DFT results

r2SCAN meta-GGA run on amorphous indium gallium zinc oxide with an atomic ratio of In:Ga:Zn = 1:2:1, In atom (bonded to 6 O; 3.89 Å from the defect) at interstitial H (charge -1; as a hydroxyl; nearest metals Zn at 2.3 Å, Zn at 2.4 Å, Ga at 2.5 Å, In at 2.7 Å and In at 3.0 Å) (remark: such values missed their lab check, which had only other elements; a learned potential made the glass; metals trap two of the electrons, and in HSE06 such forms are almost never as stable as charge +1; the sign means little, as η is near 1) finished: nuclear quadrupole interaction constant C_Q(¹¹⁵In) = -225 MHz, quadrupolar asymmetry = 0.97
r2SCAN meta-GGA run on non-crystalline In-Zn oxide of metal composition In:Zn = 1:1, In atom (bonded to 5 O; 2.87 Å from the defect) at interstitial H (charge -1; as H on metal; nearest metals In at 2.0 Å, In at 2.0 Å, Zn at 2.8 Å, In at 2.9 Å and In at 3.8 Å) (remark: such values missed their lab check, which had only other elements; a learned potential made the glass; usually not the lowest form at this charge) finished: nuclear quadrupole interaction constant C_Q(¹¹⁵In) = -140 MHz, quadrupolar asymmetry = 0.42
HSE06 on r²SCAN geometries run on amorphous In-Ga-Zn oxide (In:Ga:Zn = 5:1:6), In atom (bonded to 5 O and 1 H; to 5 O without the defect; 2.17 Å from the defect) at interstitial H (charge -1; as H on metal; nearest metals In at 2.1 Å, In at 2.2 Å, In at 2.2 Å, In at 2.9 Å and Zn at 2.9 Å) (remark: such values missed their lab check, which had only other elements; a learned potential made the glass; usually not the lowest form at this charge) finished: nuclear quadrupole interaction constant C_Q(¹¹⁵In) = -106 MHz
LAK on r²SCAN geometries run on amorphous InGaZnO4 of low density (4.75 g/cm³), In atom (bonded to 6 O at 2.13 to 2.43 Å), defect-free, quenched sample 3 (remark: such values missed their lab check, which had only other elements; a learned potential made the glass; the sign means little, as η is near 1) finished: nuclear quadrupole interaction constant C_Q(¹¹⁵In) = 97 MHz